Relaxed structures from a DFT study of Si on Ga's site at the P core of the 90° Shockley partial in GaP (F-43m)

They can include metastable forms and reference structures, such as a clean host or a free molecule. Learned potentials proposed many of the starting structures, and made any amorphous part.

The defect in the dipole's cell (Ga287P288Si, charge -3), relaxed in r2SCAN:
576
Lattice="18.8726 -18.9398 0.0166 21.1277 18.9398 -0.0294 0 0 15.4207" pbc="T T T"
Ga 21.853 -15.38 0.011
P 10.563 -9.867 0.011
P 19.536 -6.703 0.002
Ga 28.331 -5.992 0.005
Ga 8.262 -5.885 0.01
Ga 21.766 -5.912 0.001
P 28.333 -3.675 0.006
P 21.877 -3.553 -0.002
P 34.791 -3.566 0.006
P 8.173 -3.522 0.01
Ga 3.656 -2.761 0.01
Ga 24.115 -2.763 0
Ga 17.49 -2.748 0.001
P 17.829 -0.399 0.003
Ga 26.897 0.273 0.001
Ga 1.07 0.398 0.017
Ga 7.598 0.392 0.047
Ga 20.071 0.402 0
P 20.348 2.761 -0.002
Ga 29.513 3.34 0.028
Ga 22.606 3.543 0.004
Ga 16.009 3.624 -0.002
P 29.473 5.779 0.019
P 22.696 5.911 -0.004
P 16.075 5.967 -0.002
Ga 18.282 6.737 -0.008
Ga 24.947 6.675 0.003
Ga 31.692 6.672 -0.01
P 18.292 9.092 -0.008
P 24.964 9.05 -0.007
Ga 13.872 9.842 0
Ga 27.202 9.838 0
Ga 20.506 9.874 -0.012
P 13.836 12.183 0.02
P 20.46 12.235 -0.017
P 27.167 12.215 -0.013
Ga 16.016 13.013 -0.007
Ga 22.677 13.017 -0.018
P 22.567 15.379 -0.025
Ga 18.098 16.179 -0.023
Ga 30.486 -2.787 0.093
P 3.315 -0.403 0.068
P 30.195 -0.46 0.201
Ga 13.382 0.599 0.232
Ga 11.162 0.593 1.293
P 11.764 -3.429 1.785
P 10.558 2.84 1.823
P 16.337 -16.157 1.937
Ga 18.55 -15.369 1.939
P 18.437 -13.009 1.935
P 25.05 -12.977 1.91
Ga 13.952 -12.221 1.937
Ga 20.652 -12.225 1.932
P 20.608 -9.867 1.929
P 13.926 -9.842 1.928
P 27.221 -9.848 1.91
Ga 16.165 -9.052 1.934
Ga 22.82 -9.075 1.929
Ga 29.438 -9.098 1.925
Ga 9.441 -9.043 1.943
P 29.414 -6.769 1.934
P 16.194 -6.682 1.937
P 22.832 -6.727 1.929
P 9.447 -6.641 1.932
Ga 25.046 -5.952 1.926
Ga 18.441 -5.903 1.933
Ga 11.703 -5.818 1.869
P 25.109 -3.618 1.928
P 4.825 -3.538 1.945
P 18.563 -3.54 1.938
Ga 27.305 -2.816 1.935
Ga 33.672 -2.773 1.933
Ga 14.115 -2.693 1.9
Ga 20.819 -2.745 1.931
P 21.151 -0.395 1.921
P 33.422 -0.377 1.894
Ga 16.825 0.404 1.949
Ga 23.447 0.374 1.897
Ga 37.777 0.422 1.898
P 23.732 2.737 1.913
P 4.082 2.764 1.921
P 17.047 2.77 1.922
Ga 26.044 3.46 1.924
Ga 32.966 3.512 1.924
Ga 6.25 3.616 1.887
Ga 19.267 3.561 1.925
Ga 12.721 3.684 1.894
P 19.365 5.926 1.919
P 26.079 5.855 1.916
P 32.851 5.89 1.914
P 12.768 6.011 1.917
Ga 28.343 6.614 1.94
Ga 14.98 6.744 1.923
Ga 21.593 6.711 1.92
Ga 8.376 6.756 1.87
P 28.348 9.025 1.921
P 14.978 9.087 1.93
P 21.616 9.078 1.916
Ga 17.181 9.873 1.917
Ga 23.846 9.861 1.916
P 17.135 12.227 1.913
P 23.811 12.231 1.912
Ga 19.336 13.018 1.909
Ga 26.042 13.032 1.916
P 19.225 15.377 1.899
Ga 21.421 16.171 1.9
P 21.128 18.535 1.903
Ga 31.605 -5.973 1.961
P 31.538 -3.64 1.996
Ga 7.055 -2.688 1.976
P 27.79 -0.568 1.955
P 14.629 -0.378 1.972
Si 31.209 0.241 2.042
Ga 4.458 0.406 1.98
P 30.771 2.554 1.969
P 6.743 -0.33 2.099
P 11.313 -0.348 3.517
Ga 26.125 -9.083 3.844
Ga 12.79 -9.029 3.85
P 12.806 -6.633 3.83
P 34.815 -3.57 3.84
Ga 10.749 -2.642 3.764
P 36.74 -0.391 3.828
Ga 1.081 0.404 3.848
Ga 34.506 0.422 3.815
P 13.748 2.773 3.808
P 20.358 2.761 3.845
P 7.291 2.891 3.835
Ga 22.617 3.54 3.836
Ga 15.957 3.558 3.843
Ga 36.34 3.577 3.846
Ga 9.486 3.667 3.768
P 16.048 5.922 3.847
P 22.707 5.914 3.838
P 9.475 6.005 3.791
Ga 18.262 6.708 3.844
Ga 24.959 6.685 3.833
Ga 31.686 6.655 3.845
Ga 11.678 6.766 3.841
P 11.666 9.099 3.844
P 18.281 9.069 3.84
P 24.983 9.07 3.836
Ga 20.495 9.86 3.841
Ga 27.228 9.871 3.839
P 20.451 12.222 3.837
P 27.221 12.269 3.835
Ga 16.027 13.014 3.837
Ga 22.667 13.008 3.836
P 22.55 15.369 3.83
Ga 18.117 16.182 3.827
P 19.661 -16.172 3.868
Ga 21.864 -15.375 3.868
P 15.097 -13 3.865
P 21.757 -13.017 3.86
Ga 17.322 -12.214 3.864
Ga 23.959 -12.218 3.853
P 10.561 -9.879 3.865
P 17.285 -9.852 3.859
P 23.916 -9.868 3.853
Ga 19.512 -9.067 3.858
P 19.541 -6.707 3.857
P 26.121 -6.749 3.853
Ga 28.331 -5.99 3.864
Ga 15.072 -5.87 3.863
Ga 21.767 -5.91 3.857
Ga 8.334 -5.782 3.865
P 28.322 -3.681 3.864
P 21.88 -3.555 3.859
P 15.166 -3.499 3.871
P 8.354 -3.365 3.87
Ga 3.632 -2.769 3.861
Ga 24.115 -2.763 3.861
Ga 30.458 -2.771 3.897
Ga 17.459 -2.734 3.861
P 3.31 -0.407 3.863
P 17.809 -0.385 3.91
P 24.442 -0.423 3.855
P 30.16 -0.442 3.92
Ga 26.751 0.243 3.875
Ga 13.523 0.394 3.882
Ga 20.068 0.402 3.861
P 27.136 2.632 3.854
P 34.124 2.77 3.861
Ga 29.488 3.281 3.904
P 29.472 5.744 3.854
Ga 13.875 9.863 3.856
P 13.84 12.204 3.867
Ga 7.735 0.584 4.098
Ga 9.952 0.583 5.162
P 33.508 -0.428 5.724
P 10.53 2.829 5.676
Ga 26.001 3.501 5.747
Ga 12.732 3.589 5.742
Ga 8.381 6.748 5.733
P 16.335 -16.167 5.806
Ga 18.549 -15.374 5.801
P 18.437 -13.011 5.794
P 25.05 -12.976 5.792
Ga 13.945 -12.22 5.788
Ga 20.653 -12.223 5.79
P 20.612 -9.863 5.787
P 13.923 -9.843 5.775
P 27.226 -9.85 5.769
Ga 16.163 -9.059 5.783
Ga 22.826 -9.064 5.778
Ga 29.438 -9.086 5.788
Ga 9.438 -9.047 5.787
P 29.424 -6.756 5.791
P 16.195 -6.694 5.778
P 22.845 -6.713 5.784
P 9.444 -6.646 5.79
Ga 31.612 -5.951 5.808
Ga 18.439 -5.911 5.782
Ga 25.064 -5.928 5.78
Ga 11.698 -5.821 5.775
P 4.802 -3.565 5.78
P 18.558 -3.553 5.779
P 25.15 -3.588 5.791
P 31.562 -3.61 5.815
P 11.75 -3.428 5.774
Ga 20.806 -2.754 5.779
Ga 27.353 -2.758 5.786
Ga 33.72 -2.784 5.767
Ga 7.017 -2.703 5.779
Ga 14.071 -2.673 5.82
P 27.854 -0.5 5.797
P 21.118 -0.403 5.782
Ga 4.302 0.396 5.822
Ga 16.672 0.412 5.83
Ga 23.36 0.392 5.754
Ga 37.798 0.411 5.764
P 23.704 2.749 5.767
P 4.076 2.766 5.784
P 17.026 2.767 5.776
Ga 19.261 3.549 5.768
Ga 32.921 3.514 5.796
Ga 6.253 3.616 5.785
P 12.758 5.944 5.753
P 19.361 5.918 5.77
P 26.062 5.882 5.763
P 32.847 5.894 5.776
Ga 28.329 6.625 5.76
Ga 14.965 6.723 5.772
Ga 21.592 6.7 5.765
P 28.342 9.032 5.763
P 14.972 9.073 5.778
P 21.613 9.068 5.766
Ga 23.844 9.848 5.763
Ga 17.18 9.858 5.766
P 17.139 12.211 5.758
P 23.803 12.216 5.761
Ga 19.338 13.014 5.765
Ga 26.031 13.012 5.757
P 19.23 15.374 5.758
Ga 21.428 16.173 5.763
P 21.17 18.542 5.767
P 6.489 -0.386 5.853
P 14.376 -0.32 5.938
Ga 31.225 0.286 5.915
P 30.702 2.638 5.873
P 9.798 -0.372 7.369
Ga 10.395 -2.667 7.613
Ga 26.65 0.319 7.57
Ga 34.529 0.363 7.635
Ga 9.502 3.635 7.619
P 19.663 -16.176 7.729
Ga 21.862 -15.375 7.725
P 15.079 -13.011 7.72
P 21.761 -13.013 7.717
Ga 17.308 -12.22 7.72
Ga 23.954 -12.184 7.708
P 10.554 -9.872 7.721
P 17.275 -9.854 7.715
P 23.923 -9.837 7.707
Ga 12.793 -9.057 7.704
Ga 19.505 -9.068 7.713
Ga 26.139 -9.061 7.696
P 12.831 -6.676 7.683
P 19.531 -6.707 7.714
P 26.151 -6.717 7.705
Ga 28.368 -5.95 7.719
Ga 8.261 -5.884 7.717
Ga 15.088 -5.899 7.708
Ga 21.76 -5.913 7.709
P 21.863 -3.555 7.713
P 28.413 -3.608 7.713
P 34.817 -3.623 7.686
P 8.171 -3.521 7.718
P 15.21 -3.538 7.704
Ga 3.659 -2.765 7.723
Ga 17.48 -2.751 7.709
Ga 24.094 -2.756 7.696
P 17.815 -0.401 7.709
P 24.378 -0.407 7.695
P 36.755 -0.411 7.697
Ga 1.09 0.399 7.748
Ga 20.05 0.406 7.696
P 27.073 2.688 7.688
P 34.093 2.715 7.715
P 7.343 2.776 7.691
P 20.344 2.763 7.701
P 13.82 2.895 7.697
Ga 29.395 3.406 7.733
Ga 22.6 3.546 7.692
Ga 16.012 3.624 7.703
Ga 36.309 3.563 7.705
P 29.432 5.819 7.708
P 22.695 5.914 7.698
P 9.47 5.975 7.653
P 16.076 5.969 7.702
Ga 11.68 6.728 7.678
Ga 18.285 6.735 7.699
Ga 24.945 6.68 7.694
Ga 31.67 6.665 7.696
P 11.669 9.063 7.683
P 18.293 9.09 7.698
P 24.962 9.053 7.695
Ga 27.202 9.834 7.692
Ga 13.87 9.852 7.705
Ga 20.508 9.868 7.696
P 13.832 12.197 7.721
P 20.461 12.228 7.693
P 27.167 12.213 7.689
Ga 16.033 12.975 7.688
Ga 22.679 13.011 7.693
P 22.569 15.373 7.69
Ga 18.111 16.16 7.689
Ga 30.622 -2.866 7.836
P 3.328 -0.406 7.788
Ga 7.597 0.391 7.757
Ga 13.386 0.597 7.938
P 31.201 -0.585 8.274
Ga 11.165 0.591 9
P 33.25 -0.574 9.372
P 11.763 -3.428 9.495
P 27.591 -0.456 9.55
P 10.561 2.837 9.531
P 16.34 -16.17 9.647
P 18.437 -13.011 9.644
P 25.05 -12.981 9.62
Ga 13.908 -12.26 9.644
Ga 20.652 -12.222 9.642
P 13.905 -9.869 9.638
P 20.613 -9.862 9.638
P 27.219 -9.859 9.618
Ga 16.148 -9.07 9.644
Ga 22.827 -9.064 9.636
Ga 29.44 -9.131 9.627
Ga 9.437 -9.036 9.649
P 29.424 -6.808 9.63
P 16.182 -6.696 9.648
P 22.846 -6.711 9.635
P 9.445 -6.636 9.641
Ga 18.429 -5.912 9.643
Ga 25.066 -5.929 9.628
Ga 11.702 -5.816 9.579
P 25.142 -3.576 9.623
P 18.545 -3.548 9.65
Ga 33.72 -2.882 9.619
Ga 27.363 -2.815 9.625
Ga 14.113 -2.692 9.611
Ga 20.794 -2.749 9.638
P 21.076 -0.393 9.646
Ga 23.328 0.404 9.616
Ga 37.777 0.407 9.628
P 4.087 2.76 9.633
P 17.048 2.771 9.632
P 23.689 2.755 9.631
Ga 32.824 3.412 9.622
Ga 25.984 3.507 9.624
Ga 6.253 3.612 9.598
Ga 19.27 3.562 9.636
Ga 12.724 3.68 9.602
P 32.792 5.828 9.618
P 19.367 5.928 9.631
P 26.056 5.888 9.63
P 12.77 6.007 9.624
Ga 8.376 6.747 9.578
Ga 14.982 6.741 9.629
Ga 21.596 6.709 9.63
Ga 28.316 6.652 9.639
P 28.337 9.05 9.628
P 14.978 9.085 9.634
P 21.617 9.076 9.628
Ga 17.183 9.865 9.63
Ga 23.849 9.856 9.627
P 17.136 12.216 9.628
P 23.812 12.226 9.624
Ga 19.337 13.008 9.622
Ga 26.044 13.025 9.625
P 19.227 15.365 9.617
Ga 21.422 16.165 9.615
P 21.13 18.529 9.626
Ga 18.551 -15.37 9.652
Ga 31.616 -6.036 9.704
P 4.827 -3.544 9.657
Ga 7.056 -2.69 9.687
P 14.628 -0.377 9.684
Ga 4.465 0.403 9.698
Ga 16.825 0.406 9.661
P 30.479 2.625 9.707
P 31.567 -3.712 9.786
P 6.748 -0.332 9.812
Ga 29.782 0.321 9.912
P 11.315 -0.347 11.227
Ga 34.304 0.372 11.434
P 12.805 -6.632 11.539
P 28.307 -3.773 11.537
Ga 10.75 -2.641 11.476
P 36.618 -0.406 11.49
Ga 26.597 0.343 11.484
P 34.064 2.734 11.526
P 13.749 2.774 11.52
P 7.292 2.887 11.546
Ga 36.303 3.548 11.528
Ga 9.488 3.661 11.477
P 9.474 5.998 11.499
Ga 31.678 6.67 11.549
Ga 22.667 13.004 11.55
P 22.55 15.365 11.545
Ga 18.104 16.178 11.535
P 19.665 -16.177 11.575
Ga 21.866 -15.379 11.577
P 15.074 -13.024 11.566
P 21.753 -13.022 11.569
Ga 17.305 -12.229 11.568
Ga 23.956 -12.227 11.561
P 10.557 -9.868 11.572
P 17.276 -9.863 11.566
P 23.908 -9.877 11.561
Ga 19.505 -9.074 11.565
Ga 26.116 -9.107 11.55
Ga 12.788 -9.028 11.557
P 26.105 -6.774 11.555
P 19.536 -6.712 11.564
Ga 28.326 -6.082 11.553
Ga 15.07 -5.871 11.573
Ga 21.762 -5.914 11.56
Ga 8.334 -5.781 11.577
P 21.87 -3.556 11.558
P 34.81 -3.591 11.573
P 15.162 -3.5 11.583
P 8.355 -3.365 11.582
Ga 3.633 -2.774 11.574
Ga 24.1 -2.767 11.55
Ga 17.453 -2.734 11.576
P 3.309 -0.412 11.578
P 17.795 -0.384 11.633
P 24.364 -0.411 11.551
Ga 1.079 0.398 11.566
Ga 13.525 0.395 11.595
Ga 20.046 0.408 11.599
P 27.079 2.692 11.572
P 20.351 2.766 11.567
Ga 29.407 3.451 11.626
Ga 15.959 3.558 11.554
Ga 22.607 3.551 11.567
P 29.431 5.846 11.59
P 16.048 5.921 11.556
P 22.704 5.921 11.561
Ga 18.263 6.709 11.559
Ga 24.956 6.692 11.564
Ga 11.679 6.753 11.551
P 11.666 9.082 11.553
P 18.279 9.071 11.559
P 24.982 9.073 11.557
Ga 13.88 9.831 11.574
Ga 20.496 9.858 11.556
Ga 27.226 9.873 11.559
P 13.85 12.164 11.603
P 20.45 12.22 11.553
P 27.222 12.27 11.551
Ga 16.028 12.994 11.559
Ga 30.431 -2.912 11.706
Ga 7.738 0.581 11.81
P 29.857 -0.616 12.146
Ga 9.954 0.582 12.875
P 27.822 -0.612 13.231
P 33.421 -0.44 13.422
Ga 37.721 0.402 13.439
P 10.53 2.828 13.389
Ga 8.378 6.738 13.441
P 16.323 -16.171 13.487
Ga 18.541 -15.38 13.497
P 18.43 -13.017 13.497
P 25.046 -12.983 13.502
Ga 13.953 -12.211 13.493
Ga 20.647 -12.23 13.496
P 20.605 -9.869 13.494
P 27.219 -9.863 13.478
P 13.927 -9.836 13.482
Ga 16.167 -9.056 13.492
Ga 22.819 -9.074 13.487
Ga 29.435 -9.11 13.497
Ga 9.44 -9.043 13.503
P 29.413 -6.784 13.503
P 16.199 -6.691 13.487
P 22.834 -6.722 13.489
P 9.445 -6.643 13.502
Ga 25.052 -5.955 13.485
Ga 31.606 -5.997 13.537
Ga 18.443 -5.91 13.491
Ga 11.699 -5.819 13.486
P 4.803 -3.566 13.492
P 18.564 -3.55 13.488
P 25.111 -3.607 13.481
P 11.751 -3.426 13.486
Ga 27.334 -2.919 13.458
Ga 20.813 -2.752 13.491
Ga 33.684 -2.799 13.49
Ga 7.018 -2.704 13.491
Ga 14.071 -2.672 13.533
P 21.136 -0.401 13.503
Ga 4.304 0.394 13.531
Ga 23.382 0.395 13.509
P 30.719 2.688 13.509
P 4.076 2.763 13.493
P 17.024 2.768 13.492
P 23.705 2.752 13.498
Ga 25.999 3.497 13.51
Ga 32.93 3.548 13.475
Ga 6.253 3.611 13.495
Ga 12.731 3.589 13.456
Ga 19.258 3.552 13.491
P 12.757 5.944 13.468
P 19.36 5.92 13.487
P 26.065 5.88 13.498
P 32.854 5.918 13.473
Ga 28.325 6.646 13.524
Ga 14.967 6.713 13.486
Ga 21.59 6.703 13.487
P 28.34 9.046 13.496
P 14.976 9.06 13.498
P 21.613 9.07 13.483
Ga 23.844 9.849 13.483
Ga 17.177 9.864 13.487
P 17.133 12.222 13.49
P 23.804 12.217 13.476
Ga 19.333 13.02 13.478
Ga 26.032 13.012 13.472
P 19.22 15.383 13.47
Ga 21.419 16.177 13.47
P 21.121 18.542 13.46
P 31.547 -3.663 13.596
P 6.49 -0.387 13.565
Ga 16.667 0.414 13.553
P 14.372 -0.318 13.655
Ga 31.237 0.364 13.745
P 9.799 -0.372 15.081
Ga 10.396 -2.668 15.325
Ga 34.465 0.414 15.349
Ga 9.501 3.637 15.332
P 19.652 -16.176 15.431
P 15.093 -12.997 15.424
P 21.753 -13.019 15.425
Ga 17.319 -12.212 15.427
Ga 23.947 -12.195 15.417
P 23.91 -9.852 15.417
P 17.281 -9.847 15.424
Ga 12.802 -9.05 15.414
Ga 19.51 -9.065 15.423
Ga 26.124 -9.083 15.405
P 12.836 -6.67 15.393
P 26.12 -6.748 15.415
Ga 15.094 -5.895 15.418
P 15.218 -3.534 15.414
P 24.536 -0.427 15.364
P 36.703 -0.395 15.398
P 27.173 2.653 15.401
P 7.343 2.777 15.402
P 34.118 2.769 15.39
P 13.817 2.896 15.41
Ga 36.336 3.577 15.394
P 9.468 5.977 15.366
Ga 11.677 6.734 15.393
P 11.665 9.07 15.404
